compound & space group & system & functional & result \\
\hline
Mo$_{2}$CoP & Amm2, orthorhombic & - & vdW-DF-cx & electronic density of states near the Fermi level (within about 0.2 eV) 0.328 states/eV per atom; average electron speed at the Fermi level 2.473 10⁵ m/s \\
Sr$_{6}$AsN & C2/m, monoclinic & - & TASK & electronic density of states near the Fermi level (within about 0.2 eV) 0.674 states/eV per atom \\
Ti$_{3}$Ru$_{2}$Ga & P4/mmm, tetragonal & - & HSE06 & electronic density of states near the Fermi level (within about 0.2 eV) 0.402 states/eV per atom \\
Zr$_{2}$NbIn & P4/mmm, tetragonal & - & r2SCAN & electronic density of states near the Fermi level (within about 0.2 eV) 0.965 states/eV per atom; average electron speed at the Fermi level 3.620 10⁵ m/s; isotropically averaged Drude plasma energy 4.372 eV; in-plane Drude plasma frequency 4.947 eV; ρ × λ (directional average) 11.22 10⁻¹⁶ Ω m²; bulk resistivity × MFP, basal plane 8.842 10⁻¹⁶ Ω m² \\
TaW$_{5}$ & Cmmm, orthorhombic & - & r2SCAN & electronic density of states near the Fermi level (within about 0.2 eV) 0.333 states/eV per atom; Hill-averaged shear modulus G$_{H}$ 139.6 GPa; Young's modulus (Voigt–Reuss–Hill average) 362.6 GPa; polycrystalline Poisson's ratio ν (Hill average) 0.299; longitudinal wave speed c$_{L}$ in a polycrystal 5.084 km s⁻¹; transverse wave speed c$_{T}$ in a polycrystalline solid 2.724 km s⁻¹ \\
ZrHfNbN$_{3}$ & P3m1, trigonal & -2.25% biaxial strain in (0001), no Poisson relaxation & PBEsol & electronic density of states near the Fermi level (within about 0.2 eV) 0.331 states/eV per atom; strain energy 24.87 meV per atom; mean biaxial stress (tension positive) -16.55 GPa \\
CoPtW$_{2}$P$_{4}$ & P-3m1, trigonal & - & LDA (VWN) & electronic density of states near the Fermi level (within about 0.2 eV) 0.327 states/eV per atom \\
IrGa & Pnma, orthorhombic & - & LDA & electronic density of states near the Fermi level (within about 0.2 eV) 0.497 states/eV per atom \\
Ag2Al & Cmmm & - & LDA & electronic density of states near the Fermi level (within about 0.2 eV) 0.248 states/eV per atom \\
Sn$_{2}$Te$_{3}$ & P-3m1, trigonal & - & HSE06 & electronic density of states near the Fermi level (within about 0.2 eV) 0.405 states/eV per atom \\
CaInGe & C2/m & on the lattice of SrInGe & HSE03 & electronic density of states near the Fermi level (within about 0.2 eV) 0.254 states/eV per atom \\
HfTi2Rh2NiAl3 & Amm2 & - & r2SCAN & electronic density of states near the Fermi level (within about 0.2 eV) 0.356 states/eV per atom \\